Simulation summary

Within DFT (r2SCAN), NaTlCrCl4 [Pmmm] is found to have a calculated E_gap of 2.31 eV. CaMgCu2As2 [P4/nmm] was studied in hybrid DFT (HSE06), where its calculated E_gap equals 0.40 eV. Within r2SCAN+U, Sr2NbMoO6 [P21/c] is found to have a calculated E_gap of 1.62 eV. Within hybrid DFT (HSE06), Ba2CuZn2As3 [P63/mmc] is found to have a calculated E_gap of 0.49 eV.